Relaxed structures from a DFT study of the aqueous cleavage of the Ge-Ge bond of Ge(GeH3)(OH)2-GeH3 (a cluster model of germanium) by F⁻; no further explicit waters

They can include metastable forms and fragments. Learned potentials proposed many of the starting structures.

The reactants' complex (1 F, 3 Ge, 8 H and 2 O atoms, charge -1, singlet), relaxed in B3LYP-D4 in a continuum of water:
14
pbc="F F F"
O -1.476 1.332 0.799
Ge -0.278 0.016 0.321
O 0.644 -0.403 1.808
Ge -1.711 -1.882 -0.218
Ge 1.208 0.952 -1.386
F 2.642 1.004 2.132
H -1.037 2.192 0.888
H 1.483 0.197 1.937
H -2.634 -1.522 -1.398
H -0.841 -3.09 -0.615
H -2.573 -2.261 1.002
H 1.669 2.363 -0.969
H 0.459 1.051 -2.73
H 2.445 0.052 -1.572

The products' complex (1 F, 3 Ge, 8 H and 2 O atoms, charge -1, singlet), relaxed in B3LYP-D4 in a continuum of water:
14
pbc="F F F"
O -2.148 -0.311 -1.143
Ge -1.649 0.148 0.425
O -1.234 1.929 0.408
Ge -0.029 -1.144 1.723
Ge 1.613 0.243 -2.024
F -3.143 0.202 1.496
H 0.647 1.208 -2.731
H -0.802 2.201 1.233
H -0.764 -1.925 2.828
H 0.697 -2.128 0.791
H 0.993 -0.186 2.362
H 1.613 0.529 -0.514
H 3.036 0.444 -2.581
H 1.171 -1.209 -2.272

An intermediate (1 F, 3 Ge, 8 H and 2 O atoms, charge -1, singlet), relaxed in B3LYP-D4 in a continuum of water:
14
pbc="F F F"
O -0.317 0.489 -2.026
Ge -0.398 -0.003 -0.172
O -2.243 0.03 -0.192
Ge 0.667 -2.177 -0.468
Ge 0.668 1.955 0.83
F -0.672 -0.624 1.805
H -0.635 1.396 -2.155
H -2.525 -0.223 0.702
H -0.322 -3.307 -0.106
H 1.16 -2.424 -1.913
H 1.886 -2.308 0.472
H -0.301 2.654 1.81
H 1.11 3.001 -0.221
H 1.922 1.542 1.633

An intermediate (1 F, 3 Ge, 8 H and 2 O atoms, charge -1, singlet), relaxed in B3LYP-D4 in a continuum of water:
14
pbc="F F F"
O -1.619 -1.21 -0.215
Ge -0.272 -0.91 -1.339
O -0.144 -2.52 -2.124
Ge 1.755 0.199 -0.56
Ge -1.204 1.113 2.167
F -1.029 0.087 -2.642
H -1.589 -0.542 0.535
H 0.638 -2.587 -2.697
H 2.795 0.082 -1.683
H 2.201 -0.539 0.707
H 1.385 1.658 -0.274
H 0.19 1.066 2.952
H -2.072 1.464 3.466
H -1.035 2.638 1.708
